We ran SOGGA on a neutral Rh monovacancy (VRh) (site 2 of 3) in monoclinic Rh3W (C2/m) (32-atom cell) and found that its density of states within about 0.4 eV of the Fermi level is 0.755 states/eV per atom. We ran HSE06 hybrid DFT on orthorhombic CuYSi (Pmmm) and found that its density of states within about 0.4 eV of the Fermi level is 0.349 states/eV per atom. We ran DFT (PBEsol) on tetragonal RhRu3Y4 (P4/mmm) and found that its density of states within about 0.4 eV of the Fermi level is 0.718 states/eV per atom. We ran DFT (PBEsol) on a neutral Am monovacancy (VAm) in tetragonal AmOBr (americium(III) oxybromide) (P4/nmm) (24-atom cell) (remark: doubtful) and found that its density of states within about 0.4 eV of the Fermi level is 1.281 states/eV per atom and its spin polarisation near the Fermi level is 100 %. We ran HSE06 hybrid DFT on Sc2In2S (R-3m) and found that its density of states within about 0.4 eV of the Fermi level is 0.487 states/eV per atom. We ran r2SCAN+SOC on a neutral La monovacancy (VLa) in tetragonal Sn4AgPt3La2 (P-4m2) (30-atom cell) and found that its density of states within about 0.4 eV of the Fermi level is 0.458 states/eV per atom. When a Fe-for-Ti substitution (FeTi) (site 1 of 2) in tetragonal Nb2Ti5HfN8 (I4/mmm) (10% Fe) is calculated with DFT (PBEsol), the density of states within about 0.4 eV of the Fermi level is 0.453 states/eV per atom, the spin polarisation near the Fermi level is -3.99 %, the net spin moment of the cell is 3.303 μB and the largest spin moment on one atom is 2.959 μB. When Al substituting for Si in U4Re7Si6 (Im-3m) (1 in 12) is calculated with r2SCAN meta-GGA, the density of states within about 0.4 eV of the Fermi level is 0.809 states/eV per atom. We ran r2SCAN meta-GGA on Nb substituting for Ta in TaMnPt2 (I4/mmm) (1 in 9) and found that its density of states within about 0.4 eV of the Fermi level is 0.551 states/eV per atom, its spin polarisation near the Fermi level is -42.90 %, its net spin moment of the cell is 27.8 μB and its largest spin moment on one atom is 3.591 μB. When LaRh6Si3Sb (P-6m2) is calculated with HSE06 hybrid DFT, the density of states within about 0.4 eV of the Fermi level is 0.291 states/eV per atom. We ran r2SCAN meta-GGA on a neutral Ru vacancy in NbRuFePt (Pmmm) (32-atom cell) and found that its density of states within about 0.4 eV of the Fermi level is 0.579 states/eV per atom, its spin polarisation near the Fermi level is -48.50 %, its net spin moment of the cell is 20.21 μB and its largest spin moment on one atom is 2.933 μB. When a Cd-for-In substitution (CdIn) (4-fold site) in tetragonal In5S8 (I-4m2) (1 in 10) is calculated with DFT-LDA, the density of states within about 0.4 eV of the Fermi level is 0.773 states/eV per atom. We ran DFT-LDA on a Co-for-Ru substitution (CoRu) in cubic RuMo3 (Pm-3n) (25% Co) and found that its density of states within about 0.4 eV of the Fermi level is 1.141 states/eV per atom, its net spin moment of the cell is 0.001 μB and its largest spin moment on one atom is 0.000 μB. We ran DFT-LDA on a Mg-for-In substitution (MgIn) in hexagonal In3Ti5 (P63/mcm) (1 in 12) and found that its density of states within about 0.4 eV of the Fermi level is 1.291 states/eV per atom. We ran DFT (PBEsol) on neutral antisite Ir on the Pt sublattice (IrPt) in cubic Pt3Ir (Pm-3m) (32-atom cell) and found that its density of states within about 0.4 eV of the Fermi level is 1.385 states/eV per atom. We ran HSE06 hybrid DFT on P substituting for Se (site 5 of 8) in TaSn2PtSe8 (P3m1) (1 in 32) and found that its density of states within about 0.4 eV of the Fermi level is 0.200 states/eV per atom. When Ru substituting for Al (site 1 of 3) in TiAl2 (Cmmm) (4.17% Ru) is calculated with DFT (PBEsol), the density of states within about 0.4 eV of the Fermi level is 0.557 states/eV per atom. When a neutral Sn monovacancy (VSn) in tetragonal Bi2SnCd (I-42d) (32-atom cell) is calculated with DFT (PBEsol), the density of states within about 0.4 eV of the Fermi level is 0.452 states/eV per atom. When cubic In7Pd3 (Im-3m) is calculated with r2SCAN+D3(BJ)-ATM+SOC, the density of states within about 0.4 eV of the Fermi level is 0.240 states/eV per atom. When a neutral C monovacancy (VC) (site 1 of 5) in trigonal Mo2TiSi2C5 (P3m1) (40-atom cell) is calculated with HSE06 hybrid DFT, the density of states within about 0.4 eV of the Fermi level is 0.332 states/eV per atom. We ran DFT-LDA on CaMg3Al8 (P3m1) and found that its density of states within about 0.4 eV of the Fermi level is 0.427 states/eV per atom. We ran r2SCAN meta-GGA on orthorhombic BiIn3Au2Pd10 (Pmmm) (remark: doubtful) and found that its density of states within about 0.4 eV of the Fermi level is 0.306 states/eV per atom. We ran HISS on Pb substituting for Y in AlB2-type YB2 (P6/mmm) (1 in 8) and found that its density of states within about 0.4 eV of the Fermi level is 0.251 states/eV per atom. We ran HSEsol+SOC on monoclinic Ni3Co5Si4 (Pm) and found that its density of states within about 0.4 eV of the Fermi level is 0.378 states/eV per atom.